{"formula": "TaBe3", "sg": "R-3m", "xc": "r2SCAN, from the Fermi surface", "mean plasma frequency [eV]": 3.57}
{"formula": "NiSn", "sg": "P63/mmc", "xc": "r²SCAN", "calculated VBM–CBM gap [eV]": 0.00}
{"formula": "Y5Pt3", "sg": "P63/mcm", "xc": "r²SCAN", "ΔHf [eV/atom]": -1.05}
{"formula": "LiBC4N4", "sg": "P-43m", "xc": "r2SCAN+rVV10", "volume per atom [Å3/atom]": 16.3}
{"formula": "InBi", "sg": "F-43m", "xc": "GGA-PBEsol", "rigidity modulus [GPa]": 14, "modulus of elasticity in tension [GPa]": 38}
{"formula": "MnFeGa", "sg": "P4/mmm", "case": "double counting: fixed, bands: r2scan, kelvin: 600, wavelength: 5000", "xc": "r2SCAN+DMFT at 600 K with a fixed double counting", "paramagnetic gap from the DMFT optics calculation [eV]": 0.0, "DMFT-calculated reflectivity R at λ = 5000 nm [%]": 83, "DMFT absorption coefficient at 5000 nm [per μm]": 26.7, "conductivity spectral weight from 0 to 0.5 eV in DMFT, normalised to its band-theory value [%]": 48, "α_sol (flat surface, DMFT) [%]": 40.9, "T_vis of a 10 nm metal film from DMFT [%]": 23}
{"formula": "SbSeBr", "sg": "Pnma", "case": "(103) surface", "xc": "r2SCAN+rVV10", "surface energy per unit area [J/m^2]": 0.26}
{"formula": "CdI2-type SiS2", "xc": "an optimally tuned hybrid", "calculated VBM–CBM gap [eV]": 2.60}